Formula & Space group & experiment & Functional & Remark & E_form [eV per atom] \\
\hline
rhombohedral NiPtO3 & No. 148 & - & HSE06 & doubtful: it includes the strain energy of another functional's geometry & -0.88 \\
monoclinic ordered Hf0.5Ti0.5MoN2 & No. 10 & - & PBEsol & - & -1.11 \\
monoclinic CdSnZn2Te4 & No. 12 & - & LDA & doubtful: it includes the strain energy of another functional's geometry & -0.20 \\
tetragonal BaHfN2 & No. 122 & - & PBEsol & - & -1.43 \\
trigonal NaGeP & No. 156 & - & RPA@r2SCAN & - & -0.35 \\
trigonal MoTaNbC3 & No. 164 & - & PET-OMat-S (machine-learned potential) & - & -0.35 \\
triclinic BaB2SiTe6 & No. 1 & - & HSE06 & - & -0.34 \\
trigonal PtPbAsO6 & No. 149 & - & PBEsol & - & -1.01 \\
monoclinic MgZn5S2Te4 & No. 8 & - & PBEsol & - & -0.60 \\
NaLiZnGeSe4 & Pc & - & r2SCAN+rVV10+SOC & - & -0.84 \\
Ba6MgZnSe8 & R32 & - & MACE-MPA-0 (machine-learned potential) & - & -1.73 \\
hexagonal TiNbSiC & No. 186 & - & PET-MAD-S 1.6 (machine-learned potential) & - & -0.77 \\
tetragonal La2IrGaSb & No. 123 & - & MACE-MPA-0 (machine-learned potential) & - & -0.77 \\
rhombohedral ordered AlP0.25As0.75 & No. 160 & - & r2SCAN & - & -0.66 \\
trigonal ordered Ga0.25Al0.75As0.5Sb0.5 & No. 156 & - & PET-MAD-S 1.6 (machine-learned potential) & - & -0.35 \\
tetragonal Sc4NiCu3 & No. 123 & - & TM & - & -0.26 \\
La4O4BrClI2 & I4mm & - & r2SCAN & doubtful: it relaxed to a cell whose proportions differ from the given one's by over 8% & -3.28 \\
Ti2NbN3 & I4/mmm & - & SOGGA & - & -1.71 \\
RbAuH2I4 & I222 & - & PBEsol & - & -0.51 \\
tetragonal ordered Sn0.3Si0.7 & No. 119 & - & PBEsol & - & 0.12 \\
Hf3SeS5 & R3 & - & optPBE-vdW & - & -1.70 \\
monoclinic monocalcium aluminate & No. 11 & CaAl2O4 (P21/c): formation enthalpy -2327 kJ/mol (298 K) & MS1 & - & -3.20 \\
HfTiIr4Zn2 & P4/mmm & - & PBEsol & - & -0.68 \\
monoclinic ordered CaZnSe0.5Te1.5 & No. 8 & - & r2SCAN & - & -1.16 \\
monoclinic La6As2SbBi3 & No. 12 & - & TM & doubtful: it includes the strain energy of another functional's geometry & -1.27 \\
trigonal Y3Sb2Se & No. 164 & - & PET-OMat-S (machine-learned potential) & - & -1.38 \\
orthorhombic ordered Sr0.5Ca0.5AgCuSi2 & No. 21 & - & RPA@r2SCAN & - & -0.25 \\
trigonal V2SiMoC4 & No. 156 & - & PBEsol & - & 0.19 \\
Mg3Hf2Ru & P4/mmm & - & PET-OMat-S (machine-learned potential) & - & -0.16 \\
rhombohedral Mo3N2 & No. 167 & - & HSE06 & - & -0.26 \\
orthorhombic Pb4SnTe5 & No. 71 & - & r2SCAN & - & -0.46 \\
monoclinic AgCoSeS & No. 8 & - & LDA & doubtful: it includes the strain energy of another functional's geometry & -0.26 \\